Calculated properties

With MS0, we obtain for Al₃GaSb₂Bi₂ [Fmm2] an average volume per atom of 30.8 Å³ per atom. With PBEsol+DMFT, we obtain for Mn₂FeZn [P4/mmm] a largest screened d-shell local moment in the paramagnetic phase of 2.541 μ_B and a maximum instantaneous local moment of a d shell of 2.991 μ_B.